B2GP-PLYP-D3(BJ)//ωB97X-D3(BJ) predicts that the formation of the RhO⁺/F⁻ ion pair in electron collisions with free RhOF molecules (remark: not checked against measurements) has a 0 K thermochemical limit for the reaction of 9.30 eV.
LC-ωPBE-D3(BJ)/SMD//B3LYP-D4 with no outer waters and a literature proton hydration energy predicts that the aqueous equilibrium [Zr(OH)4(H2O)2] + HCO3⁻ + H⁺ ⇌ [Zr(CO3)(OH)2(H2O)3] + H2O (ligand, in any protonation state: carbonate) (remark: not checked against measurements, and ωB97M-V/SMD's mean absolute error on binding constants is 8.1 log units) has a decadic logarithm of K_eq at 25 °C of 12.3.